DFT results

Within PBEsol on HSE06 geometries, a hydrogen–hydrogen defect pair (Hᵢ–Hᵢ) in monoclinic zirconia (charge +1, spin 1/2, about C1 symmetry, nucleus: Zr with 7 O at 2.05 to 2.29 Å, 3.32 Å from the atom with the most spin) (remark: hardly checked against measurements for such a metal; this charge is never the stable one; much of the isotropic part may be the PAW potential's error; the isotropic part is numerically unsure by about 3 MHz; the orbital term is left out, and may be large; the isotropic part lacks core polarization) is found to have a ⁹¹Zr isotropic hyperfine coupling constant of 7.63 MHz.
the wurtzite polymorph of ZnO with S substituting for 4.17 of every 100 anions (fully relaxed Zn₄₈O₄₆S₂ supercell) was studied in r2SCAN+rVV10, where its Zn effective coordination number equals 3.9, its average bond length l_av of Zn equals 1.974 Å, its O effective coordination number equals 4.0, its average bond length l_av of O equals 1.970 Å, its S effective coordination number equals 4.1 and its average bond length l_av of S equals 2.269 Å.
Within scalar-relativistic r2SCAN, the isolated neutral Cd–Hf diatomic system (lowest-energy state found, classical scattering from the repulsive branch, Cd incident on Hf at rest, as a function of laboratory energy) (remark: not checked against measurements) is found to have a nuclear stopping cross-section S_n(E) at E = 163 eV of 407 eV Å², a nuclear stopping cross-section S_n(E) at E = 489 eV of 786 eV Å², a nuclear stopping cross-section S_n(E) at E = 1630 eV of 1530 eV Å² and a nuclear stopping cross-section S_n(E) at E = 4889 eV of 2600 eV Å².
Within ωB97M-V//r2SCAN+rVV10, a full inhibitor layer of diethyl sulfide (bound by Et2S → Et2S*) on amorphous HfO2 with 6.7 OH per nm² (1.19 nm² cell, 2.5 molecules per nm²) (remark: r2SCAN+rVV10 missed its lab check on layers' densities and losses; one patch of a glass that a learned potential made; this layer may not form) is found to have an average energy change of the reaction per molecule of -0.95 eV and an energy change on re-adsorption of the most loosely bound inhibitor molecule of -0.84 eV.
the gas-phase dissociation FeCpCl(CO)⁻ → FeCl(CO)⁻ + Cp was studied in ωB97M-V//ωB97X-D3(BJ) (remark: not checked against measurements; a ground state's spin is unsure; spin-contaminated), where its dissociation energy at 0 K equals 2.84 eV.
the gas-phase dissociative ionization e⁻ + V(iPr)Cl3 → V(iPr)Cl2 + Cl⁺ + 2 e⁻ was studied in PBE0-D3(BJ)//ωB97X-D3(BJ) (remark: not checked against measurements), where its thermochemical threshold at 0 K equals 16.36 eV.
a regular As-As bond near the interface of Al2O3 on As-terminated In0.5Ga0.5As(001) (1.2 Å into the In0.5Ga0.5As from interface 2, the lower As-terminated (001) face of In0.5Ga0.5As against Al2O3, total charge 0, reaction: As-As + H2O → As-OH + H-As) was studied in RPBE (remark: one path at one site in one model; an end point may not be fully relaxed; not checked against measurements), where its formation energy of the final state from the neutral site and gas-phase H₂O equals 1.14 eV.
Within harmonic transition-state theory on optB88-vdW//rev-vdW-DF2, the reaction Ru(acac)2(CO)2* + O* → Ru(CH3C(O)CHC(CH2)O)(acac)(CO)2* + OH* on Ru(0001) (acac: acetylacetonate) (remark: the same calculation in rev-vdW-DF2 missed its lab check on barriers) is found to have a lg(k_f/s⁻¹) at 200 °C, site-normalised, unit coverages of 1.9, a lg(k_f/s⁻¹) at 300 °C, site-normalised, unit coverages of 3.9, a lg(k_f/s⁻¹) at 400 °C, site-normalised, unit coverages of 5.3 and a log10 k_b (s⁻¹ per site, unit coverages) at 300 °C of -3.9.
Within r2SCAN+rVV10 on rescaled rev-vdW-DF2 geometries, subsurface interstitial N in stepped Mo(321) (1.8 N atoms/nm², lowest-energy site 2.15–4.3 Å below the surface) (remark: the same calculation in rev-vdW-DF2 missed its lab check on pure metals) is found to have an E_abs(N) vs. NH₃(g) − 3/2 H₂(g) (exothermic if < 0) of 1.30 eV and an energy difference ΔE with respect to N at the surface adsorption site of 2.01 eV.
Within r2SCAN, Co impurity at the coincidence-matched Cu(111)/Ta(110) (bcc) heterointerface (solute coverage 1 atom per 0.78 nm², 14:10 coincidence cell, 10.2° rotation, Ta strained 3.1% and -2.7%) (remark: this method missed its lab check; an idealized interface, with no sites tried inside the Ta; the conductor would break within itself first) is found to have a Rice-Wang change in work of separation per solute atom, solute on the Cu fracture surface (negative if embrittling) of 0.28 eV and a solute-induced change in work of separation, with the solute on the Cu side after fracture of 0.06 J/m².
A surface Si atom (bonded to 3 Co and 2 Si, and to Cl and Hf of the adsorbate; level with the adsorbate-free surface's top heavy atom; one of 2 alike) beside intact adsorbed HfCl4 on uncovered (111) face of CoSi₂ with a terminal silicon–cobalt–silicon trilayer (coverage = 0.91/nm2) was studied in r2SCAN ΔSCF on r2SCAN+rVV10 geometries (remark: its lab check passed, but had no case like this; at best metastable, as a reacted form is lower), where its silicon 2p3/2 electron binding energy below the Fermi level after calibration against a single experimental peak equals 99.42 eV, its Si 2p3/2 binding energy shift relative to the substrate peak equals 0.04 eV, its Si 2p3/2 initial-state shift vs. the substrate line equals 0.13 eV and its Si 2p3/2 core-level shift from the substrate line (final-state part only) equals -0.09 eV.
the isolated neutral Cr–Pt diatomic system (pair energy minus the sum of the isolated-atom energies, lowest state found) was studied in scalar-relativistic PBE0 (remark: not checked against measurements; lacks spin-orbit coupling, which matters here), where its E_int at R = 1.6 Å equals 5.737 eV, its E_int at R = 1.8 Å equals 0.388 eV and its E_int at R = 2 Å equals -1.697 eV.